According to HSEsol, wurtzite AlSb (P63mc) has a calculated energy band gap of 1.64 eV. As measured, AlSb (zincblende, F-43m) has a band gap of 1.6 eV (0 K).